Simulation summary

When BaTiP2 (barium titanium phosphide) (C2/m, no. 12) is calculated with r2SCAN, the magnetic moment is 0.0 μB per atom. When SrFe2SiO5 (C2/c) is calculated with r2SCAN+U, the magnetic moment is 0.0 μB per atom. When miguelromeroite (Mn5(HAsO4)2(AsO4)2·4H2O) is calculated with r2SCAN+U, the magnetic moment is 0.1 μB per atom. We ran r2SCAN on LiNdBe2F8 (lithium neodymium beryllium fluoride) (P2_1, no. 4) (remark: 4f moments left out) and found that its magnetic moment is 0.0 μB per atom. We ran r2SCAN+rVV10 on scandium thiophosphate (ScPS4) (P-1, no. 2) and found that its magnetic moment is 0.0 μB per atom. When Mo3B4O15 (Pm, no. 6) is calculated with r2SCAN, the magnetic moment is 0.0 μB per atom. We ran PBEsol on RuNbO4 (ruthenium niobium oxide) (I4_1md, no. 109) (remark: the magnetic order is undecided) and found that its magnetic moment is 0.1 μB per atom. We ran r2SCAN on Ti5Ge (titanium germanide) (P-1, no. 2) and found that its magnetic moment is 0.0 μB per atom. When CsLiMgH4 (cesium lithium magnesium hydride) (P2_1, no. 4) is calculated with r2SCAN, the magnetic moment is 0.0 μB per atom. We ran r2SCAN on Co3Ni4Pt intermetallic (P-6m2, no. 187) and found that its magnetic moment is 1.2 μB per atom. We ran r2SCAN on half-Heusler CoNbSb and found that its magnetic moment is 0.3 μB per atom. We ran r2SCAN on Nb3V2Ge (niobium vanadium germanide) (C2, no. 5) and found that its magnetic moment is 0.0 μB per atom.